DFT results

HSE06 on HSE06+D3(BJ) geometries gives an S atom (bonded to 3 Mo at 2.35 to 2.36 Å; 3.1 Å from the defect's centre; 1.5 Å into the monolayer MoS2 from the other interface) at an S vacancy (charge +1; spin moment 1 μB; 1.6 Å into the monolayer MoS2 from the interface) in a stack of a-Al2O3/1L-MoS2 heterostructure (remark: one small model of the interface) a ground-state IAO charge of S of -0.16 e.